{"compound": "Li1 Lu1 Ni1 Sn1", "space_group": "F-43m", "system": "ε_biax = -2% in the (001) plane", "method": "HSE", "calculated minimum vertical band gap [eV]": 1.097, "total energy per atom referenced to zero strain [meV atom⁻¹]": 7.809, "average in-plane stress (σ_xx + σ_yy)/2 (tensile > 0) [GPa]": -3.866}
{"compound": "Br2 Ge1 Y2", "space_group": "C2/m", "method": "r2SCAN+D3(BJ)", "lattice constant a [Å]": 7.130, "unit cell dimension b [Å]": 4.120, "c-axis lattice parameter [Å]": 9.815, "calculated density [g/cc]": 4.726, "average nearest-neighbor distance ⟨d_NN⟩ [Å]": 2.895, "mean Br–neighbor distance (3 nearest neighbors) [Å]": 2.951}
{"compound": "CdHg3Zn2Se6", "space_group": "P3m1", "system": "on the lattice of CdHg3Zn2S6", "method": "r2SCANh", "calculated band-gap energy [eV]": 0.92}
{"compound": "Cu1 Sn1 Sr1", "space_group": "P4/nmm", "method": "PET-OMat-S (machine-learned potential)", "ΔH_f [eV/atom]": -0.40}
{"compound": "In1 N4 Sc1 Y2", "space_group": "P4mm", "method": "HSE", "calculated minimum vertical band gap [eV]": 1.456}
{"compound": "As1 B1 Ba1 S4", "space_group": "C2/m", "method": "SevenNet-0 (machine-learned potential)", "remark": "without LO-TO splitting", "highest optical phonon frequency at Γ [cm-1]": 855}
{"compound": "Mo1 Ti2 Zn1", "space_group": "P4/mmm", "method": "WC", "ΔH_f [eV/atom]": -0.22}
{"compound": "Nb1 Si2 Ti2", "space_group": "P4/mbm", "method": "rMS-RPBEl", "average volume per atom [A^3/atom]": 15.5}
{"compound": "Si4C3Ge", "space_group": "I-42m", "system": "+0.8% uniaxial strain along [001]", "method": "PET-OMAD-S (machine-learned potential)", "total energy per atom referenced to zero strain [meV atom⁻¹]": 0.530, "uniaxial tensile stress (negative in compression) [GPa]": 1.693}
{"compound": "In1 O6 Sr2 Ta1", "space_group": "C2/m", "method": "HSE06+BSE", "binding energy of the first direct exciton [eV]": 0.872, "lowest optically allowed excitonic transition energy [eV]": 5.075, "index of refraction n at a wavelength of 589 nm accounting for electron-hole attraction": 2.094}
{"compound": "Mo1 Te6 Ti1 Zr1", "space_group": "R3", "method": "r²SCAN", "remark": "doubtful: it includes the strain energy of another functional's geometry", "ΔH_f [eV/atom]": -0.66}
{"compound": "B1 La1 N1 Ru1", "space_group": "P4/nmm", "method": "MACE-MPA-0 (machine-learned potential)", "B_0 [GPa]": 119}